First-principles data

## CrMo₃C₂N₂(112̄0) (space group P3m1, No. 156), 4.2 Å thick film
PBEsol+DMFT results
largest paramagnetic-state d-shell local moment at long times: 0.591 Bohr magnetons
largest instantaneous d-shell magnetic moment: 2.025 Bohr magnetons
quasiparticle mass enhancement factor m*/m_b: 1.288

## YFeIrSi₂(100) (space group I4̄m2, No. 119), 4.0 Å thick film
PBEsol+DMFT results
largest paramagnetic-state d-shell local moment at long times: 2.305 Bohr magnetons
largest instantaneous d-shell magnetic moment: 2.563 Bohr magnetons

## güggenite (MgCu₂O₃), substitutional Na on the Cu site (Na_Cu), 12.5% Na doping
PBEsol+DMFT results
largest paramagnetic-state d-shell local moment at long times: 0.820 Bohr magnetons
largest instantaneous d-shell magnetic moment: 0.984 Bohr magnetons

## MnPd6In (space group P4/mmm), neutral Mn vacancy, 32-atom cell
PBEsol+DMFT results
largest paramagnetic-state d-shell local moment at long times: 4.089 Bohr magnetons
largest instantaneous d-shell magnetic moment: 4.171 Bohr magnetons

## TiIrSi (space group Pnma, No. 62), neutral antisite Ti on the Ir sublattice (Ti_Ir), supercell size: 24 atoms
PBEsol+DMFT results
largest paramagnetic-state d-shell local moment at long times: 0.172 Bohr magnetons
largest instantaneous d-shell magnetic moment: 1.626 Bohr magnetons

## MnAuSe₄ (space group P2/m, No. 10)
PBEsol+DMFT results
largest paramagnetic-state d-shell local moment at long times: 2.448 Bohr magnetons
largest instantaneous d-shell magnetic moment: 2.837 Bohr magnetons

## VS₂N₃Br₂ (space group P1̄, No. 2), neutral N vacancy (Vac_N) (site 1 of 3), supercell size: 32 atoms
PBEsol+DMFT results
largest paramagnetic-state d-shell local moment at long times: 0.780 Bohr magnetons
largest instantaneous d-shell magnetic moment: 1.739 Bohr magnetons

## ZrTiV₄N₂ (space group Imma, No. 74)
PBEsol+DMFT results
largest paramagnetic-state d-shell local moment at long times: 0.406 Bohr magnetons
largest instantaneous d-shell magnetic moment: 1.930 Bohr magnetons
quasiparticle mass enhancement factor m*/m_b: 1.363

## RbTiSe₂ (space group C2/c, No. 15)
PBEsol+DMFT results
largest paramagnetic-state d-shell local moment at long times: 0.707 Bohr magnetons
largest instantaneous d-shell magnetic moment: 1.577 Bohr magnetons
quasiparticle mass enhancement factor m*/m_b: 2.237

## AgSnCrSe₃ (space group Cmcm, No. 63)
PBEsol+DMFT results
largest paramagnetic-state d-shell local moment at long times: 3.330 Bohr magnetons
largest instantaneous d-shell magnetic moment: 3.538 Bohr magnetons

## FeNi5 (space group Cmmm)
PBEsol+DMFT results
largest paramagnetic-state d-shell local moment at long times: 2.490 Bohr magnetons
largest instantaneous d-shell magnetic moment: 2.727 Bohr magnetons

## Co₃GaN (space group R3̄m, No. 166), substitutional C on the N site (C_N), 1-in-7 replacement
PBEsol+DMFT results
largest paramagnetic-state d-shell local moment at long times: 0.480 Bohr magnetons
largest instantaneous d-shell magnetic moment: 1.490 Bohr magnetons

## Ta₃W₂Mo(110) (space group P4/mmm, No. 123), 4.5 Å thick film
PBEsol+DMFT results
largest paramagnetic-state d-shell local moment at long times: 0.196 Bohr magnetons
largest instantaneous d-shell magnetic moment: 1.783 Bohr magnetons
quasiparticle mass enhancement factor m*/m_b: 1.036

## Ca₂RhZn₃(101̄0) (space group P6₃/mmc, No. 194), 9.2 Å thick film
PBEsol+DMFT results
largest paramagnetic-state d-shell local moment at long times: 0.031 Bohr magnetons
largest instantaneous d-shell magnetic moment: 0.957 Bohr magnetons
quasiparticle mass enhancement factor m*/m_b: 1.019

## Nb₃VTe₈ (space group R3̄m, No. 166)
PBEsol+DMFT results
remark: not the ground state
largest paramagnetic-state d-shell local moment at long times: 1.980 Bohr magnetons
largest instantaneous d-shell magnetic moment: 2.550 Bohr magnetons

## CsInVCl₆ (space group P312, No. 149), neutral interstitial vanadium, supercell size: 27 atoms
PBEsol+DMFT results
remark: not the ground state
largest paramagnetic-state d-shell local moment at long times: 2.972 Bohr magnetons
largest instantaneous d-shell magnetic moment: 3.074 Bohr magnetons

## FePt₆Cu (space group P4/mmm, No. 123), substitutional Zn on the Fe site (Zn_Fe), 1-in-4 replacement
PBEsol+DMFT results
largest paramagnetic-state d-shell local moment at long times: 2.852 Bohr magnetons
largest instantaneous d-shell magnetic moment: 3.001 Bohr magnetons

## YTiSi2O7 (space group C2)
PBEsol+DMFT results
largest paramagnetic-state d-shell local moment at long times: 0.982 Bohr magnetons
largest instantaneous d-shell magnetic moment: 1.307 Bohr magnetons

## Pd₂InO₄ (space group C2/c, No. 15), substitutional Zn on the In site (Zn_In), 1-in-4 replacement
PBEsol+DMFT results
largest paramagnetic-state d-shell local moment at long times: 0.082 Bohr magnetons
largest instantaneous d-shell magnetic moment: 1.065 Bohr magnetons

## Heusler Co₂FeSi, substitutional Ge on the Fe site (Ge_Fe), 1-in-8 replacement
PBEsol+DMFT results
largest paramagnetic-state d-shell local moment at long times: 2.472 Bohr magnetons
largest instantaneous d-shell magnetic moment: 2.686 Bohr magnetons

## VPt12Pd3 (space group P4/mmm), Fe substituting for Pt (site 2 of 5), 8.33% Fe
PBEsol+DMFT results
largest paramagnetic-state d-shell local moment at long times: 2.992 Bohr magnetons
largest instantaneous d-shell magnetic moment: 3.121 Bohr magnetons

## VNiSi(010) (space group Pnma, No. 62), 5.3 Å thick film
PBEsol+DMFT results
largest paramagnetic-state d-shell local moment at long times: 1.592 Bohr magnetons
largest instantaneous d-shell magnetic moment: 2.458 Bohr magnetons
quasiparticle mass enhancement factor m*/m_b: 2.425

## CdCoC₂O₆ (space group R3̄, No. 148)
PBEsol+DMFT results
largest paramagnetic-state d-shell local moment at long times: 2.871 Bohr magnetons
largest instantaneous d-shell magnetic moment: 2.893 Bohr magnetons

## chalcopyrite CuInS₂ (space group I4̄2d, No. 122), substitutional Ti on the Cu site (Ti_Cu), 10% Ti doping
PBEsol+DMFT results
largest paramagnetic-state d-shell local moment at long times: 1.842 Bohr magnetons
largest instantaneous d-shell magnetic moment: 2.080 Bohr magnetons